Simulation summary

Tb3Al intermetallic [Pm-3m, No. 221] by DFT (r2SCAN) -> Tb–Al nearest-neighbor distance 3.36 Å, first-neighbor distance r(Tb–Tb) 3.36 Å
Nb2W3Mo4 intermetallic [P-3m1, No. 164] by DFT (r2SCAN) -> first-neighbor distance r(Mo–Mo) 2.71 Å, W–Mo nearest-neighbor distance 2.74 Å, Nb–Mo nearest-neighbor distance 2.75 Å
Ca6Ag3Sn5 intermetallic [Cm, No. 8] by DFT (r2SCAN) -> Ag–Sn nearest-neighbor distance 2.76 Å, first-neighbor distance r(Ag–Ag) 2.78 Å, first-neighbor distance r(Sn–Sn) 2.89 Å, Ca–Ag nearest-neighbor distance 3.17 Å, Ca–Sn nearest-neighbor distance 3.23 Å
K3SrCm2O6 [C2/m] by DFT (r2SCAN) -> minimum Cm–O interatomic distance 2.27 Å, Sr–O nearest-neighbor distance 2.50 Å, K–O nearest-neighbor distance 2.69 Å
Ti10Sb6P [P-31m] by DFT (r2SCAN) -> Ti–P nearest-neighbor distance 2.45 Å, first-neighbor distance r(Ti–Ti) 2.73 Å, Ti–Sb nearest-neighbor distance 2.77 Å
sodium palladium platinum oxide (Na2PdPtO4) [P2/m, No. 10] by DFT (r2SCAN) -> Pt–O nearest-neighbor distance 2.03 Å, Pd–O nearest-neighbor distance 2.05 Å, Na–O nearest-neighbor distance 2.27 Å
yttrium iron gallium germanide (Y4FeGa6Ge6) [Im-3m, No. 229] by DFT (r2SCAN) -> Fe–Ge nearest-neighbor distance 2.51 Å, Ga–Ge nearest-neighbor distance 2.80 Å, Y–Ga nearest-neighbor distance 3.04 Å
thallium scandium uranium sulfide (Tl3Sc3US8) [R-3m, No. 166] by r2SCAN+rVV10 -> Sc–S nearest-neighbor distance 2.60 Å, U–S nearest-neighbor distance 2.69 Å, Tl–S nearest-neighbor distance 3.20 Å